DFT results

compound, space group, case, functional, remark, result
Zr3Tc2Zn, P-3m1, (0001) face, r²SCAN, -, surface energy 1.92 J m-2
Sr2TeF2, I4/mmm, -, r²SCAN, -, compression modulus 51 GPa
SmFe2Al, Pmma, -, r²SCAN, 4f moments left out; the magnetic order is undecided, magnetic moment per atom 1.04 μB/atom
Sr3Y2O6, I4/mmm, -, r²SCAN, -, magnetic moment per atom 0.00 μB/atom